Cs2K2Cd4AsP3 (Cm) by HSE06 -> shortest distance from Cd to its first shell of neighbours 2.522 Å, longest distance from Cd to its first shell of neighbours 2.625 Å
CdSn2I6 (C2/m) by r2SCAN+rVV10 -> shortest distance from Cd to its first shell of neighbours 3.005 Å, longest distance from Cd to its first shell of neighbours 3.034 Å
CdSnSiO5 (C2/c) by r2SCAN -> shortest distance from Cd to its first shell of neighbours 2.136 Å, longest distance from Cd to its first shell of neighbours 2.472 Å